Computed values

We ran DFT-PBEsol on a random distribution of calcium vacancies in tetragonal Al<sub>4</sub>Ca in I4/mmm, tetragonal (6.0 defects per 100 lattice sites, i.e. 30% of the Ca sublattice) (remark: a cell changed shape, which a film might not allow) and found that its crystallographic density D<sub>x</sub> is 2.22 g/cc and its volumetric strain with respect to the ideal crystal with an equal number of sites (error bar of at least 0.5 percentage points) is -2.0 %. When polar orthorhombic (Pca21) HfO2 ((101) film at 0% biaxial strain) is calculated with r²SCAN+rVV10, the volumetric mass density is 10.560 g/cc and the ω<sub>eff</sub> of the polar phonons is 312 cm⁻¹. We ran rev-vdW-DF2 on Ga(C<sub>4</sub>H<sub>11</sub>N)H<sub>3</sub> (solid, SMILES for C<sub>4</sub>H<sub>11</sub>N: CC(C)(C)N) (molecular crystal in the Pnma structure, primitive cell containing 4 formula units) and found that its mass per unit volume is 1.299 g/cc, its length of the shortest crystallographic axis is 5.851 Å, its intermediate unit cell dimension is 7.802 Å and its longest unit-cell edge is 16.339 Å. We ran r²SCAN+rVV10 on polar orthorhombic (Pca21) Hf0.5Zr0.5O2 ((101) film at +2% biaxial strain, one quasi-random Hf16Zr16O64 cell) and found that its volumetric mass density is 8.087 g/cc and its ω<sub>eff</sub> of the polar phonons is 288 cm⁻¹. We ran DFT-PBEsol on P randomly substituted for Si in tetragonal WSi<sub>2</sub> in I4/mmm, tetragonal (3.2 defects per 100 lattice sites, i.e. 5% of the Si sublattice) and found that its crystallographic density D<sub>x</sub> is 9.97 g/cc and its volumetric strain with respect to the ideal crystal with an equal number of sites (error bar of at least 0.5 percentage points) is -0.1 %. When the amorphous phase of Cu<sub>50</sub>Zr<sub>50</sub> (non-spin-polarized) is calculated with DFT-r2SCAN (remark: not checked against measurements; a learned potential made the glass), the mass density (ρ<sub>m</sub>) is 7.39 g/cc and the density of states at the Fermi level is 0.82 states/(eV atom). When (Sr, Si)-codoped w-AlN with Sr on 8.33% and Si on 8.33% of cation sites (fully relaxed, single Al<sub>40</sub>Sr<sub>4</sub>Si<sub>4</sub>N<sub>48</sub> SQS) is calculated with r²SCAN+rVV10, the volumetric mass density is 3.504 g/cc, the effective IR-active phonon frequency for E ⊥ c is 614 cm⁻¹ and the effective polar phonon frequency along c is 538 cm⁻¹. When Fe-doped tetragonal (P42/nmc) ZrO<sub>2</sub> with Fe on 18.8% of cation sites and compensating vacancies on 4.69% of O sites (fully relaxed, single Zr<sub>26</sub>Fe<sub>6</sub>O<sub>61</sub> SQS) is calculated with r²SCAN+rVV10 (remark: the tetragonal cell is distorted, and is tetragonal only on average), the volumetric mass density is 5.796 g/cc and the ω<sub>eff</sub> of the polar phonons is 246 cm⁻¹. When Ir<sub>4</sub>F<sub>20</sub> as a crystalline solid (molecular crystal, space group P21/c, Z = 2 in the primitive cell, hypothetical structure based on the Rh analogue) is calculated with rev-vdW-DF2, the mass per unit volume is 5.718 g/cc and the lattice parameter along the unique axis is 9.945 Å. We ran r²SCAN+rVV10 on O-deficient, Sr-doped monoclinic ZrO<sub>2</sub> (P21/c), 3.12% of cation sites holding Sr and 1.56% of O sites empty for charge neutrality (-2% biaxial strain relative to the polar phase's (001) plane, lowest-energy orientation for this phase, one Zr<sub>31</sub>SrO<sub>63</sub> SQS cell) and found that its volumetric mass density is 5.952 g/cc and its ω<sub>eff</sub> of the polar phonons is 360 cm⁻¹. When randomly placed Li atoms on Al sites in Al3Li in Pm-3m (5.8 per 100 lattice sites, or 8% of the Al sites) is calculated with DFT-PBEsol, the crystallographic density D<sub>x</sub> is 2.15 g/cc and the volumetric strain with respect to the ideal crystal with an equal number of sites (error bar of at least 0.5 percentage points) is 0.4 %. We ran rev-vdW-DF2 on solid Zr2(C6H15NSi)2(NMe2)4 (C6H15NSi has SMILES CC(C)(C)[Si](C)(C)[N-2]) (molecular solid, space group: P21/c, formula units per primitive cell: 2) and found that its mass per unit volume is 1.328 g/cc, its lattice parameter along the unique axis is 13.539 Å and its lowest optical phonon frequency ω<sub>opt</sub>(Γ) is 15 cm⁻¹. When solid Zn2(C9H18NO)2(Et)2 (C9H18NO has SMILES CC1(C)CCCC(C)(C)N1[O-]) (molecular solid, space group: C2/c, formula units per primitive cell: 2) is calculated with rev-vdW-DF2, the mass per unit volume is 1.343 g/cc and the lattice parameter along the unique axis is 12.501 Å. We ran DFT-PBEsol on Ru randomly substituted for Al in cubic RuAl in Pm-3m, cubic (11.8 defects per 100 lattice sites, i.e. 24% of the Al sublattice) and found that its crystallographic density D<sub>x</sub> is 9.07 g/cc and its volumetric strain with respect to the ideal crystal with an equal number of sites (error bar of at least 0.5 percentage points) is 1.0 %. When O-deficient, Y-doped monoclinic ZrO<sub>2</sub> (P21/c), 6.25% of cation sites holding Y and 1.56% of O sites empty for charge neutrality (+2% biaxial strain relative to the polar phase's (111) plane, lowest-energy orientation for this phase, one Zr<sub>30</sub>Y<sub>2</sub>O<sub>63</sub> SQS cell) is calculated with r²SCAN+rVV10, the volumetric mass density is 5.928 g/cc and the ω<sub>eff</sub> of the polar phonons is 337 cm⁻¹. We ran rev-vdW-DF2 on solid Ir2(C3H3N2)2(CO)4 (C3H3N2 has SMILES c1cn[n-]c1) (molecular crystal, space group Pnma, 4 formula units per primitive cell, hypothetical packing copied from the Rh analogue) and found that its mass per unit volume is 3.181 g/cc, its length of the shortest crystallographic axis is 6.408 Å, its intermediate unit cell dimension is 13.148 Å and its longest unit-cell edge is 15.630 Å. We ran r²SCAN+rVV10 on Ba-doped tetragonal (P42/nmc) Hf<sub>0.5</sub>Zr<sub>0.5</sub>O<sub>2</sub> with Ba on 6.25% of cation sites and compensating vacancies on 3.12% of O sites (+2% biaxial strain relative to the polar phase's (111) plane, lowest-energy orientation for this phase, one Hf<sub>15</sub>Zr<sub>15</sub>Ba<sub>2</sub>O<sub>62</sub> SQS cell) (remark: the tetragonal cell is distorted, and is tetragonal only on average) and found that its volumetric mass density is 7.889 g/cc and its ω<sub>eff</sub> of the polar phonons is 235 cm⁻¹. When solid C10H36N10Si2 (SMILES CN(C)N[SiH](NN(C)C)N(N(C)C)[SiH](NN(C)C)NN(C)C) (molecular solid, space group: P-1, formula units per primitive cell: 4) is calculated with rev-vdW-DF2, the mass per unit volume is 1.135 g/cc. When polar orthorhombic (Pca21) Hf0.5Zr0.5O2 with Sc on 12.5% of the cation sites and compensating vacancies on 3.12% of the O sites ((111) film at -2% biaxial strain, one quasi-random Hf14Zr14Sc4O62 cell) is calculated with r²SCAN+rVV10 (remark: the polar phase is strongly distorted), the volumetric mass density is 7.825 g/cc and the ω<sub>eff</sub> of the polar phonons is 255 cm⁻¹. When La:ZrO<sub>2</sub>, monoclinic P21/c, with La on 6.25% of cation sites, compensating V_O on 1.56% and uncompensated V_O on 1.56% of O sites (fully relaxed, single Zr<sub>30</sub>La<sub>2</sub>O<sub>62</sub> SQS) is calculated with r²SCAN+rVV10, the volumetric mass density is 5.864 g/cc. When monoclinic (P21/c) HfO2 with In on 18.8% of the cation sites and compensating vacancies on 4.69% of the O sites (stress-free, one quasi-random Hf26In6O61 cell) is calculated with r²SCAN+rVV10, the volumetric mass density is 9.432 g/cc and the ω<sub>eff</sub> of the polar phonons is 340 cm⁻¹. We ran r²SCAN+rVV10 on monoclinic (P21/c) HfO2 with Gd on 6.25% of the cation sites, Si on 3.12% of the cation sites and compensating vacancies on 1.56% of the O sites (stress-free, one quasi-random Hf29Gd2SiO63 cell) and found that its volumetric mass density is 9.743 g/cc and its ω<sub>eff</sub> of the polar phonons is 337 cm⁻¹. When O-deficient, Y-doped monoclinic Hf<sub>0.5</sub>Zr<sub>0.5</sub>O<sub>2</sub> (P21/c), 6.25% of cation sites holding Y and 1.56% of O sites empty for charge neutrality (-2% biaxial strain relative to the polar phase's (001) plane, lowest-energy orientation for this phase, one Hf<sub>15</sub>Zr<sub>15</sub>Y<sub>2</sub>O<sub>63</sub> SQS cell) is calculated with r²SCAN+rVV10, the volumetric mass density is 7.970 g/cc and the ω<sub>eff</sub> of the polar phonons is 363 cm⁻¹. We ran r²SCAN+rVV10 on wz-GaN with a cation-site La concentration of 33.3% ((0001) epitaxial film, +3% biaxial strain, alloy modeled by one Ga<sub>32</sub>La<sub>16</sub>N<sub>48</sub> SQS) and found that its volumetric mass density is 6.117 g/cc, its effective IR-active phonon frequency for E ⊥ c is 341 cm⁻¹ and its effective polar phonon frequency along c is 320 cm⁻¹.